PET-OMat-S (machine-learned potential) gives Al7P4Sb3 [R3, no. 146] (biaxially strained by -3% in the (11-20) plane) an E_strained − E_unstrained of 18.84 meV atom⁻¹ and a ⟨σ_∥⟩ (tension positive) of -4.202 GPa.
r2SCAN meta-GGA gives LiMgIr4Sn4 [Pmm2, no. 25] (biaxially strained by +0.75% in the (001) plane) (remark: doubtful) an E_strained − E_unstrained of 1.016 meV atom⁻¹.
PET-MAD-S 1.6 (machine-learned potential) predicts that GaAl3N2As2 [Cm, no. 8] (biaxially strained by -1% in the (010) plane) has an E_strained − E_unstrained of 2.095 meV atom⁻¹ and a ⟨σ_∥⟩ (tension positive) of -2.135 GPa.
PET-MAD-S 1.6 (machine-learned potential) gives Sc4Te3Se [Cmmm, no. 65] (+1.2% uniaxial deformation along [100]) an E_strained − E_unstrained of 0.738 meV atom⁻¹ and a uniaxial stress (tension positive) of 0.825 GPa.
PET-OMAD-S (machine-learned potential) gives CoNiSi2 [Pmn21, no. 31] (applied [010]–[001] shear of +5.4%) an E_strained − E_unstrained of 15.06 meV atom⁻¹ and a τ of 7.625 GPa.
DFT (PBEsol) predicts that layered perovskite Sr2Nb2O7 [Cmc21, no. 36] (-1% uniaxial deformation along [100]) has an E_strained − E_unstrained of 1.041 meV atom⁻¹ and a uniaxial stress (tension positive) of -2.305 GPa.
r2SCAN meta-GGA gives Fe2AlB2 MAB phase (+3.6% strain along [100], no Poisson relaxation) (remark: doubtful) an E_strained − E_unstrained of 15.92 meV atom⁻¹.
PET-OMat-S (machine-learned potential) gives Co2Pt5Ni3 [C2/m] (+0.8% biaxial strain in the (001) plane) an E_strained − E_unstrained of 1.627 meV atom⁻¹ and a ⟨σ_∥⟩ (tension positive) of 2.431 GPa.
EAM (force field) predicts that Co4Ni [Immm, no. 71] (biaxially strained by +1% in the (100) plane) has an E_strained − E_unstrained of 2.667 meV atom⁻¹ and a ⟨σ_∥⟩ (tension positive) of 3.720 GPa.
MACE-MPA-0 (machine-learned potential) gives La2Ni2In [P4/mbm, no. 127] (biaxially strained by +3.6% in the (100) plane) an E_strained − E_unstrained of 11.19 meV atom⁻¹ and a ⟨σ_∥⟩ (tension positive) of 2.485 GPa.
PET-OMAD-S (machine-learned potential) predicts that Ag2Cu3Al5 [Cm] (-0.8% biaxial strain in the (100) plane) has an E_strained − E_unstrained of 1.071 meV atom⁻¹ and a ⟨σ_∥⟩ (tension positive) of -1.435 GPa.
CHGNet 0.3.0 (machine-learned potential) predicts that La2Ir3NiP4 [P-4m2, no. 115] (applied [110]–[001] shear of +2.4%) has an E_strained − E_unstrained of 0.496 meV atom⁻¹ and a τ of 0.533 GPa.
SevenNet-l3i5 (machine-learned potential) gives Ge7S2SeTe4 [R3m] (+0.8% biaxial strain in the (0001) plane) an E_strained − E_unstrained of 0.733 meV atom⁻¹ and a ⟨σ_∥⟩ (tension positive) of 0.575 GPa.
PET-OMAD-S (machine-learned potential) predicts that a 2D sheet of HfZrTi2Se8 (ε_yy = +1%, other strain components zero, y in-plane and ⊥ shortest lattice vector) has an E_strained − E_unstrained of 0.751 meV atom⁻¹ and a σ_2D (uniaxial, tensile positive) of 0.611 N/m.
PET-OMat-S (machine-learned potential) gives Ni8Zn [I4/mmm] (-1% uniaxial strain along [110]) an E_strained − E_unstrained of 0.452 meV atom⁻¹ and a uniaxial stress (tension positive) of -1.297 GPa.
DFT (PBEsol) gives Rb2KAg3Sb2 [R-3m] (+1% biaxial strain in the (10-10) plane) an E_strained − E_unstrained of 0.529 meV atom⁻¹ and a ⟨σ_∥⟩ (tension positive) of 0.277 GPa.
rVV10 gives C18H12Br4 [P-1, no. 2] (biaxially strained by -1.2% in the (001) plane) an E_strained − E_unstrained of 0.246 meV atom⁻¹ and a ⟨σ_∥⟩ (tension positive) of -0.288 GPa.
PET-OMat-S (machine-learned potential) predicts that kesterite Cu2ZnSnSe4 [I-4, no. 82] (-1% uniaxial deformation along [100]) has an E_strained − E_unstrained of 0.298 meV atom⁻¹ and a uniaxial stress (tension positive) of -0.387 GPa.
PET-OMAD-S+D3(BJ) (machine-learned potential) predicts that Sr2SnO4 [P42/ncm, no. 138] (+0.5% uniaxial deformation along [001]) has an E_strained − E_unstrained of 0.166 meV atom⁻¹ and a uniaxial stress (tension positive) of 0.753 GPa.
r²SCAN+D3(BJ) gives Ne [Im-3m, no. 229] (biaxially strained by +1% in the (001) plane) an E_strained − E_unstrained of -0.030 meV atom⁻¹ and a ⟨σ_∥⟩ (tension positive) of -0.017 GPa.
r2SCAN meta-GGA predicts that Cd3ZnS3Te [P3m1, no. 156] (+1% uniaxial deformation along [11-20]) has an E_strained − E_unstrained of 0.317 meV atom⁻¹ and a uniaxial stress (tension positive) of 0.479 GPa.
HSE12s predicts that HfPtGe [Pnma, no. 62] (biaxially strained by +0.5% in the (010) plane) has an E_strained − E_unstrained of 0.772 meV atom⁻¹ and a ⟨σ_∥⟩ (tension positive) of 1.492 GPa.
PET-OMAD-S (machine-learned potential) gives IrPt2PdSi4 [Pm, no. 6] (-0.8% uniaxial deformation along [001]) an E_strained − E_unstrained of 0.563 meV atom⁻¹ and a uniaxial stress (tension positive) of -1.492 GPa.
DFT (PBEsol) gives LiNbO3-type ZnTiO3 (+3.6% uniaxial deformation along [0001]) an E_strained − E_unstrained of 7.423 meV atom⁻¹ and a uniaxial stress (tension positive) of 6.883 GPa.